Computed values

crystal & space group & theory & ΔHf [eV atom⁻¹] \\
\hline
AgKTe3Ti & P2_1/m, monoclinic & r²SCAN+rVV10 & -0.80 \\
CuNi8 & I4/mmm, tetragonal & DFT-r2SCAN & 0.03 \\